DFT results

Bi2S2Se (Immm), (010) surface, 13.8 Å film by rMS-RPBEl (remark: doubtful: it includes the strain energy of another functional's geometry) => surface energy per unit area 0.1 J m-2
Mg5 Pt3 (I4/mcm), (101) face, d_slab = 4.7 Å by r2SCAN meta-GGA => surface energy per unit area 1.1 J m-2
Cd1 Se2 Te2 Zn3 (Cm), (010) face, d_slab = 10.5 Å by mBEEF (remark: doubtful: it includes the strain energy of another functional's geometry) => surface energy per unit area 0.2 J m-2
O3 Pd1 Ra2 (Immm), (001) face, d_slab = 13.5 Å by DFT (PBEsol) => surface energy per unit area 0.4 J m-2
Na2 Nb2 S1 Se3 (P3m1), (112̄0) face, d_slab = 5.2 Å by HISS (remark: doubtful: it includes the strain energy of another functional's geometry) => surface energy per unit area 0.9 J m-2
alpha-B, (101̄1) face, d_slab = 8.0 Å by r2SCAN meta-GGA => surface energy per unit area 2.5 J m-2
LaZrNi2Ge2 (P-3m1), (11-20) surface, 8.3 Å film by DFT (PBEsol) => surface energy per unit area 1.7 J m-2
Nb3Ag2 (I4/mmm), (110) surface, 9.5 Å film by r²SCAN+D3(BJ) => surface energy per unit area 2.2 J m-2
Al3 In2 Pd1 Y3 (P6̄2m), (101̄0) face, d_slab = 18.5 Å by DFT (PBEsol) => surface energy per unit area 1.3 J m-2
N1 Sc2 Y1 (R3̄m), (112̄0) face, d_slab = 4.9 Å by DFT-LDA (remark: doubtful: it includes the strain energy of another functional's geometry) => surface energy per unit area 1.7 J m-2
CaNiAl (Pbcm), (010) surface, 11.2 Å film by r2SCAN meta-GGA => surface energy per unit area 1.5 J m-2
Ti2Mo6Al (C2/m), (110) surface, 8.3 Å film by DFT (PBEsol) => surface energy per unit area 3.0 J m-2